First-principles data

crystal & space group & system & method & remark & directional harmonic mean hole mass ⟨1/m$_h$*⟩⁻¹ [m_e] \\
\hline
ZnAs$_2$Te & #160 & - & r²SCAN+D4 & - & 0.260 \\
PbMgSe2 & Amm2 & - & r²SCAN+rVV10 & - & 0.168 \\
C$_3$I$_3$N$_3$ & #167 & P = 4.5 GPa & r²SCAN+rVV10 & doubtful & 1.606 \\
CaCdMo2O8 & I-4 & - & DFT-HSE06 & doubtful & 2.167 \\
Rb$_2$ZnPo$_2$ & #72 & - & DFT-PBEsol & - & 0.552 \\
YTaN$_2$O & #69 & in the unit cell of LaTaN$_2$O & SCAN & - & 0.398 \\
AgBSi$_4$N$_4$ & #215 & - & rMGGAC & - & 1.181 \\
Al$_4$InP$_2$Sb$_3$ & #44 & uniaxial strain ∥ [001]: +0.75% & WC & - & 0.193 \\
AuPbTeF & P4/nmm & - & BEEF-vdW & doubtful & 0.270 \\
In$_3$Al$_5$P$_6$As$_2$ & #160 & - & DFT-r2SCAN & - & 0.317 \\
NaLiV$_2$Se$_3$S & #12 & (001) in-plane biaxial strain of +3%, no out-of-plane cell relaxation & DFT-r2SCAN & doubtful: the gap is so narrow that the bands may be inverted & 1.271 \\
C$_{18}$H$_{14}$O$_2$S$_2$ & #2 & P = 4 GPa & DFT (LDA) & doubtful & 1.238 \\
C6H14P4O4Te2 & P-1 & -2.4% biaxial strain in the (001) plane & r²SCAN+D3(BJ) & - & 1.775 \\
C$_4$H$_9$N & #14 & +6.75% [100]/[010] shear strain & r²SCAN+rVV10 & doubtful: the cell may not be fully relaxed & 2.901 \\
CuAl3P2Te2 & P-4m2 & - & DFT-PBEsol & doubtful & 0.350 \\
HgLi$_2$SSe$_3$Sn & Cm & - & rev-vdW-DF2 & - & 0.374 \\